{"compound": "ScIr2O6", "space_group": "P-31m", "method": "r2SCAN", "avg. Bader charge (Sc) [e]": 2.16, "avg. Bader charge (Ir) [e]": 1.93, "avg. Bader charge (O) [e]": -1.00}
{"compound": "MgIn4", "space_group": "I4/m", "method": "r2SCAN", "avg. Bader charge (Mg) [e]": 1.39, "avg. Bader charge (In) [e]": -0.35}
{"compound": "KAlGeO₄", "space_group": "P6₃", "method": "r2SCAN", "avg. Bader charge (K) [e]": 0.88, "avg. Bader charge (Al) [e]": 2.58, "avg. Bader charge (Ge) [e]": 2.52, "avg. Bader charge (O) [e]": -1.49}
{"compound": "intermetallic Mg₂Ir₂Zn", "space_group": "P4/mbm", "method": "r2SCAN", "avg. Bader charge (Mg) [e]": 1.60, "avg. Bader charge (Ir) [e]": -1.68, "avg. Bader charge (Zn) [e]": 0.17}
{"compound": "intermetallic MgNi₅Ga₄", "space_group": "P4/mmm", "method": "r2SCAN", "avg. Bader charge (Mg) [e]": 1.56, "avg. Bader charge (Ni) [e]": -0.57, "avg. Bader charge (Ga) [e]": 0.32}
{"compound": "Cs3Rb3CaCl8", "space_group": "R-3m", "method": "r2SCAN+rVV10", "avg. Bader charge (Cs) [e]": 0.86, "avg. Bader charge (Rb) [e]": 0.86, "avg. Bader charge (Ca) [e]": 1.60, "avg. Bader charge (Cl) [e]": -0.85}
{"compound": "lanthanum rhodium silicide (LaRhSi₂)", "space_group": "Cmcm", "method": "r2SCAN", "avg. Bader charge (La) [e]": 1.54, "avg. Bader charge (Rh) [e]": -1.35, "avg. Bader charge (Si) [e]": -0.09}
{"compound": "lanthanum nickel arsenide (La₂Ni₃As₄)", "space_group": "P4̄m2", "method": "r2SCAN", "avg. Bader charge (La) [e]": 1.57, "avg. Bader charge (Ni) [e]": -0.11, "avg. Bader charge (As) [e]": -0.71}
{"compound": "Sr₂La₂MgMnO₈", "space_group": "Pmm2", "method": "r2SCAN+U", "avg. Bader charge (Sr) [e]": 1.58, "avg. Bader charge (La) [e]": 2.10, "avg. Bader charge (Mg) [e]": 1.75, "avg. Bader charge (Mn) [e]": 1.98, "avg. Bader charge (O) [e]": -1.39}
{"compound": "As2Se3", "space_group": "P21/m", "method": "r2SCAN+rVV10", "avg. Bader charge (As) [e]": 0.60, "avg. Bader charge (Se) [e]": -0.40}
{"compound": "barium indium oxide (Ba₄InO₂)", "space_group": "Ima2", "method": "r2SCAN+rVV10", "avg. Bader charge (Ba) [e]": 1.24, "avg. Bader charge (In) [e]": -2.05, "avg. Bader charge (O) [e]": -1.45}
{"compound": "Zr4Ru5In", "space_group": "P4/mmm", "method": "r2SCAN", "avg. Bader charge (Zr) [e]": 1.58, "avg. Bader charge (Ru) [e]": -1.35, "avg. Bader charge (In) [e]": 0.45}
{"compound": "lanthanum rhodium zinc silicide (LaRhZnSi₂)", "space_group": "I4̄m2", "method": "r2SCAN", "avg. Bader charge (La) [e]": 1.51, "avg. Bader charge (Rh) [e]": -0.97, "avg. Bader charge (Zn) [e]": 0.14, "avg. Bader charge (Si) [e]": -0.34}
{"compound": "intermetallic WFeNi₂", "space_group": "I4̄m2", "method": "r2SCAN", "avg. Bader charge (W) [e]": 0.62, "avg. Bader charge (Fe) [e]": 0.06, "avg. Bader charge (Ni) [e]": -0.34}
{"compound": "Li2CdSn", "space_group": "F-43m", "method": "r2SCAN", "avg. Bader charge (Li) [e]": 0.87, "avg. Bader charge (Cd) [e]": -0.46, "avg. Bader charge (Sn) [e]": -1.28}
{"compound": "TlLa2CuSe4", "space_group": "Cmcm", "method": "r2SCAN+rVV10", "avg. Bader charge (Tl) [e]": 0.63, "avg. Bader charge (La) [e]": 1.81, "avg. Bader charge (Cu) [e]": 0.34, "avg. Bader charge (Se) [e]": -1.15}